Rb2BeGeSe4 (space group Fddd) by HSE -> computed electronic band gap 2.72 eV
BaAl2 (space group P6/mmm) by r²SCAN -> computed electronic band gap 0.00 eV
Ag5Se (space group P-62m) by r²SCAN -> unscreened free-carrier plasma energy ħω_p 3.88 eV, minimum unscreened plasma energy over polarizations 3.35 eV, energy of the lowest-lying plasmon 9.78 eV, solar absorptance of an opaque sample 48 %, fraction of daylight transmitted by a 10-nm-thick film 29 %, energy width ΔE of the hyperbolic window 0.00 eV
Pt5Ga (space group Cmmm) by r²SCAN -> average volume per atom 15.1 Å³/atom